Calculated properties

1. Cu$_{2}$InSeS$_{2}$ (space group Cc, monoclinic), Te dopant on a Se site, 1 of 6 replaced: BEEF-vdW DOS within ~0.4 eV of E$_{F}$ 0.477 states/eV per atom
2. Ti$_{3}$Mo$_{2}$Pt (space group P4/mmm, tetragonal), (110)-oriented surface, film thickness 8.9 Å: HISS (remark: doubtful: it includes the strain energy of another functional's geometry) specific surface energy 2.37 J m-2
3. W$_{2}$Pt$_{6}$Cu$_{3}$Ag (space group I4mm, tetragonal): PBEsol reflectance (589 nm) 58.63 %, refractive index at a wavelength of 589 nm 3.117, extinction coefficient at 589 nm 3.632, refractive index at a wavelength of 193 nm 1.465, extinction coefficient at 193 nm 1.952
4. Hf2Ni2Au (space group P4/mbm): PET-OMat-S (machine-learned potential) (remark: without LO-TO splitting) ω$_{max}$(Γ) 258 cm-1
5. Ga3SiSn4Bi4 (space group Cm): PBEsol atomic volume 24.8 Å3/atom
6. Ba2CuGa3Al4 (space group C222), Pb substituting for Ga (5-fold site), 1 in 9: SOGGA (remark: doubtful: it includes the strain energy of another functional's geometry) energy of substitution 0.61 eV
7. TaMn$_{4}$Al$_{3}$ (space group P4/mmm, tetragonal), (110)-oriented surface, film thickness 6.3 Å: r2SCAN E$_{vac}$ − E$_{F}$ 4.59 eV
8. U$_{2}$RhC$_{2}$ (space group I4/mmm, tetragonal), B dopant on a C site, 1 of 10 replaced: PBEsol unit-cell edge length a 3.422 angstrom, c 12.35 angstrom, average nearest-neighbor distance at the 6-coordinate dopant site 2.392 angstrom, volume change per atom 0.391 %